Computed values

MoWSSe3 (P3m1, #156), -2% isotropic strain within the (0001) plane; PBE+D3(BJ); lattice constant a: 3.180 Å; lattice constant c: 12.70 Å; density: 8.192 g/cm³; mean distance to the nearest neighbour: 2.478 Å; shortest distance from Se to its first shell of neighbours: 2.509 Å; longest distance from Se to its first shell of neighbours: 2.527 Å
GeCdZn2O4 (Pm, #6); optB88-vdW; electron effective mass: 1.08 m_e
Al4InScN6 (Cm, #8); HSEsol; theoretical smallest direct gap: 4.181 eV
CdSe (P6_3mc, #186), using the CdS cell parameters; GGA-PBEsol; mean distance to the nearest neighbour: 2.527 Å; mean distance from the Se site to its 4 nearest neighbours: 2.527 Å
NiSc5Sb3 (P6_3/mcm, #193); GGA-PBE; formation energy: -0.79 eV/atom
Y3Si6N11 (P4bm), -1.5% biaxial strain in the (110) plane; PET-MAD-S 1.6 (machine-learned potential); energy relative to the unstrained cell: 6.136 meV/atom; mean in-plane stress, positive in tension: -5.582 GPa
ZrPbBa2O6 (P4/mmm, #123); r²SCAN; theoretical smallest direct gap: 2.243 eV
NbTaC (P3m1, #156), ordered P3m1 structure with 33% unlike-atom pairs; r²SCAN; formation energy: -0.68 eV/atom
Zn4CdCoO6 (R3, #146); WC; volume: 12.3 Å³/atom
Pb2ZrTiO6 (R3m); revPBE (remark: doubtful: it includes the strain energy of another functional's geometry); energy relative to the Pmm2 structure: 10.99 meV/atom
Cd4As2S (P3m1), -3% biaxial strain in the (0001) plane; GGA-PBE; volume: 28.9 Å³/atom
2H-CuInO2 (P63/mmc), +2.4% biaxial strain in the (0001) plane; PET-OMAD-S+D3(BJ) (machine-learned potential); lowest optical phonon at the zone centre (negative if imaginary): 25.58 cm⁻¹
B20 CoSi, shear strain of +1.5% between the [001] and [110] directions; MACE-MPA-0+D3(BJ) (machine-learned potential); energy relative to the unstrained cell: 1.094 meV/atom; shear stress: 2.236 GPa
TiCuLi2NaSe4 (P-42m, #111), -1% isotropic strain within the (001) plane; PET-MAD-S 1.6 (machine-learned potential); volume: 24.3 Å³/atom
RuBiO3 (R3m, #160); GGA-PBE; formation energy: -0.83 eV/atom
Ni3CoSi4 (Pm, #6), at a pressure of 8 GPa; PET-OMat-S (machine-learned potential); volume: 11.5 Å³/atom